{"formula": "Ge9Si", "sg": "R3m", "xc": "PET-MAD-S 1.6 (machine-learned potential)", "formation energy from the elements [eV atom⁻¹]": 0.00}
{"formula": "Zn2AsH", "sg": "P4/mmm", "xc": "DFT-PBEsol", "formation energy from the elements [eV atom⁻¹]": 0.15}